First-principles data

Compound & Space group & Case & Method & Remark & Result & expt. \\
\hline
Y₂AuCuSb₄ & P4̄m2 & +2% biaxial strain in the (001) plane & PET-MAD-S 1.6 (machine-learned potential) & - & strain energy per atom 4.858 meV/atom; ⟨σ∥⟩ (tension positive) 1.708 GPa & - \\
SiGe₂N₄ & P2₁/m & +1% biaxial strain in the (010) plane & HSE06@PBE & - & calculated Eg 4.23 eV & - \\
Cu₂InGaO₄ & P3̄m1 & - & RPBE & doubtful & orientationally averaged effective hole mass (harmonic average) 3.211 m₀ & - \\
In₃SbS₃ & R3c & on the lattice of Ag3SbS3 & HSE06@PBE & - & calculated direct band gap 1.699 eV & - \\
LiAg₂F₆ & P321 & - & DFT-r2SCAN & doubtful: it includes the strain energy of another functional's geometry & E_f -1.64 eV/atom & - \\
Li2La2Ti3O10 & I4/mmm & at 4 GPa & PET-OMAD-S+D3(BJ) (machine-learned potential) & - & mean atomic volume 10.7 Å³/atom & - \\
zinc-blende CdS & F-43m & - & PBE0 & - & calculated Eg 2.61 eV & band gap 2.42 eV (sphalerite, 298 K) \\
CrW₃CN₃ & P3m1 & - & WC & doubtful: it includes the strain energy of another functional's geometry & E_f -0.33 eV/atom & - \\
trigonal Te & P3121 & +3% uniaxial strain along [1-100], other dimensions held & PBE+D3(BJ) & - & mean NN distance 2.907 Å; minimum first-shell distance around Te 2.904 Å; maximum first-shell Te–neighbour separation r_max 2.914 Å & - \\
WCrSb₂ & P6̄m2 & on the lattice of WMoSb2 & DFT-PBEsol & - & calculated Eg 0.00 eV & - \\
NaBrF₆ & R3̄ & - & DFT-PBEsol & - & calculated direct band gap 3.639 eV & - \\
ZrCr3N4 & Cmmm & - & DFT-PBE & - & maximum first-shell N–neighbour separation r_max 2.218 Å & - \\
Li2TaNbO6 & P4/m & at 1.5 GPa & DFT-PBE & - & a 5.398 Å; lattice parameter c 3.931 Å; D_calc 5.562 g/cm^3; mean NN distance 2.058 Å; minimum first-shell distance around Li 2.384 Å; maximum first-shell Li–neighbour separation r_max 2.384 Å & - \\
Sc3Fe2Si3 & Cmcm & +3.38% shear strain between [100] and [010] & DFT (LDA) & - & mean density of states in a window of roughly ±0.4 eV centred on EF 0.646 states/eV per atom; strain energy per atom 5.548 meV/atom; tangential stress 3.512 GPa & - \\
Ca₄InBi & P4mm & - & PET-MAD-S 1.6 (machine-learned potential) & without LO-TO splitting & ω_max(Γ) 213 cm⁻¹ & - \\
brucite-type MnH₂O₂ & - & - & r2SCAN+rVV10 & not the ground state; doubtful & orientationally averaged effective hole mass (harmonic average) 1.257 m₀ & - \\